With rev-vdW-DF2, we obtain for the reaction SiHCl3* → SiHCl2* + Cl* on Ni/Si-terminated NiSi(111) precovered with 1.3 iPr-amd per nm² (1.54 nm² cell, iPr-amd: N,N'-diisopropylacetamidinate) (remark: not checked against measurements) a reaction energy (each species adsorbed separately) of -1.29 eV.
Calculations on the reaction O-H* + O-Y(OH)2* → (O)2Y(OH)* + H2O (condensation; following O-H* + YCp3 → O-Y(C5H5)2* + CpH and then O-Y(C5H5)2* + H2O → O-Y(C5H5)(OH)* + CpH and then O-Y(C5H5)(OH)* + H2O → O-Y(OH)2* + CpH; the grafted Y is bonded to two O and one OH of the surface) on OH-terminated amorphous SiO$_2$ (4.1 OH nm⁻²) (1.45 nm² surface cell) with r2SCAN+rVV10 (remark: not checked against measurements; a surface group had already gained or lost an atom, unlike in the equation; may be largely strain; one patch of a glass that a learned potential made; the starting fragment isn't quite the equation's) yield a reaction energy (to the separated products) of 0.84 eV, a reaction energy (to the adsorbed products, before desorption) of -0.14 eV and a desorption energy of the gaseous product of 0.98 eV.
Calculations on dissociation of adsorbed SiCl$_2$I$_2$ into SiCl$_2$I* and I* on Si-terminated Mo$_5$Si$_3$(110) with rev-vdW-DF2 (remark: not checked against measurements) yield a reaction energy (each species adsorbed separately) of -1.92 eV.
Calculations on the reaction Na-O + HF → Na-F + H-O of one molecule with one Na-O bond in non-crystalline Na$_2$Si$_2$O$_5$ (at one 2.24 Å bond picked as typical, with the attacked Na bonded to 5 O, and the leaving O to 1 Si and 4 Na at angles of 96°, 99°, 101° and 170° to the bond) with r2SCAN on r2SCAN+rVV10 geometries (remark: the same calculation in r2SCAN+rVV10 missed its lab check on reaction energies; a learned potential made the glass; other bonds change too; the search is unsure in glasses with a metal; the molecule falls apart with no barrier; the attacked bond doesn't fully break) yield a reaction energy (from the free gas and the empty glass, negative if favourable) of -0.72 eV.
With RPBE//rev-vdW-DF2, we obtain for the reaction Hf(CH3)(NH2)Cp2* → Hf(CH3)Cp2* + NH2* on Hf/N-terminated HfN(100) (remark: this method puts whole depositions too far uphill) a reaction energy (each species adsorbed separately) of 0.41 eV.
With RPBE//rev-vdW-DF2, we obtain for the decomposition of surface-bound CH$_3$CH$_2$I to surface-bound CH$_2$CH$_2$I and H on Rh(111) with 5.0 coadsorbed I atoms per nm² (1.01 nm² surface supercell) (remark: not checked against measurements; an adsorbed state may be short-lived) a reaction energy (each species adsorbed separately) of 1.23 eV.
With optB88-vdW//rev-vdW-DF2, we obtain for the reaction Ni(tmeda)Cl* + Al(CH3)3Cl* → Ni(tmeda)(CH3)Cl* + Al(CH3)2Cl* on Al-terminated Ni2Al3(10-11) (tmeda: tetramethylethylenediamine) (remark: this method puts whole depositions too far uphill; a bond is so stretched that an adsorbate may be little more than its pieces) a reaction energy (each species adsorbed separately) of 0.01 eV.
Calculations on the etch step (*Ge)(*Si)(*SiF)SiF + F(g) → Si-F-Si, with the radical bridging the two atoms whose bond has parted (F• breaking the Si-Si dimer bond; Ge in place of one of the site's Si neighbours) on Si(100)-(2×1), with one F on each dimer atom (1.18 nm² cell) with rev-vdW-DF2//r2SCAN+rVV10 (remark: not checked against measurements; the product isn't quite the equation's) yield a reaction energy (from the separated reactants to the product, at the best site found) of -4.14 eV.
With RPBE//rev-vdW-DF2, we obtain for the reaction MoP(PF3)4* → MoP(PF3)3* + PF3* on Mo/N-terminated β-Mo2N(001) (remark: this method puts whole depositions too far uphill; a pose with a barely broken bond is lower) a reaction energy (each species adsorbed separately) of -1.43 eV.
With r2SCAN+rVV10, we obtain for the etch step *Ta + *F → TaF(g) (the Ta is an adatom, and takes F from the terrace) on (110) surface of tantalum carrying 0.8 F per nm² on the terrace (surface unit cell of 1.23 nm²) (remark: not checked against measurements) a reaction energy (to the adsorbed products, before desorption) of 0.16 eV.
With HSE06-D3(BJ)//r2SCAN+rVV10 with a ωB97M-V cluster correction, we obtain for the etch step (*N)2(*NH)Si(SH) + HF(g) + H2O(g) → (*N)2SiF(SH) + *NH2 + H2O(g) (HF breaking the Si-N back bond (to *NH), with H2O as the proton's relay) on β-Si3N4(0001) with 6.0 NH2 and 6.0 NH per nm² (1.50 nm² cell) (remark: not checked against measurements; the path runs on past a lower adduct) a reaction energy (from the separated reactants to the separated products) of 1.41 eV, a reaction energy (from the separated reactants to the adsorbed products, before desorption) of 0.86 eV and a desorption energy of the gaseous product of 0.54 eV.
With r2SCAN+rVV10, we obtain for the etch step (*F)(*NH)AlF2 → the surface without it + AlF3(g) (AlF3 leaving; once the site has reacted with 3 HF) on clean AlN(10-10) (0.93 nm² supercell) (remark: not checked against measurements; it's only for a move to another site; the initial surface has a lower form) a reaction energy (to the adsorbed products, before desorption) of -1.18 eV.